DFT results

Compound  System  Functional  Remark  Specific resistance added to the clean boundary's [fΩ m²]  Specific resistance [fΩ m²]  Mean electron reflection probability (incident from the (8 -9 1 12) grain) [%]  Mean electron reflection probability (incident from the (3 2 -5 -18) grain) [%]  Landauer conductance per area [×10¹⁵ S/m²]
interstitial O at the asymmetric 64° grain boundary (8 -9 1 12)/(3 2 -5 -18) in hcp Ru  site ranked 1 of 159 from the most stable by a learned potential, 0.8 solute atoms per nm²  LAK + Landauer transport  the same calculation in r2SCAN missed its lab check on pure metals' clean boundaries  0.010  0.708  54.1  56.1  0.7779